{"compound": "interstitial Si near the interface of Si4O5N2 on Si(001)", "system": "1.6 Å into the Si from interface 1, bonded to 1 N + 1 O + 1 Si at charge +2, bonded to 2 Si at charge -1", "method": "TASK", "remark": "one site in one model; a metastable level in HSE06; the defect moves or rebonds away from this site; its depth differs with its charge; the same calculation in HSE06 missed its lab check", "+2/+1 trap level above the silicon valence band edge [eV]": 0.06}
{"compound": "C-type Y2O3", "system": "H(i)–Zr(Y) center, charge -1, spin 1/2, on the Y site with 6 O at a mean 2.28 Å, about C1 symmetry, nucleus: O with 4 Y at 2.24 to 2.31 Å, 4.08 Å from the atom with the most spin", "method": "HSE", "¹⁷O isotropic hyperfine coupling constant [MHz]": -9.37, "axial component of the ¹⁷O hyperfine tensor, (A∥ − A_iso)/2 [MHz]": -2.16, "CQ(¹⁷O) [MHz]": -0.81, "ηQ": 0.44, "∫(ρ↑ − ρ↓) dV over the atom's Voronoi cell [electrons]": 0.040, "spin-up minus spin-down s occupation in the atom's PAW sphere [electrons]": 0.001}
{"compound": "Ga2O3 with an amorphous structure", "system": "Ga atom (with a share of the trapped electrons; neighbours O at 1.86, 1.94, 1.98 and 2.26 Å; nearest metal Ga at 2.53 Å; 1.81 Å from the defect) at an O vacancy with one H 3.0 Å away (charge -1; as H on metal; the missing O was bonded to 3 Ga; the metals nearest to the vacant site are Ga at 1.5 Å, Ga at 1.8 Å, Ga at 2.3 Å, Ga at 3.2 Å and Ga at 3.5 Å)", "method": "r2SCAN ΔSCF", "remark": "not checked against measurements; a learned potential made the glass; metals trap two of the electrons; without the cell's charged background, about 0.2 eV higher per unit of positive charge", "gallium 2p core-level binding energy minus its mean value in the film without defects [eV]": -0.29}
{"compound": "H-saturated Ge(111) (one H bonded to each top Ge atom) after 3.2 H per nm² has been adsorbed", "system": "removal of one surface atom as GeH2(g), lateral cell area of 1.25 nm²", "method": "r2SCAN+rVV10", "remark": "not checked against measurements; a rebuilt layer, which a real surface needn't reach; an upper bound", "removal energy at the easiest site found, with any ligands taken from the surface [eV]": 2.41}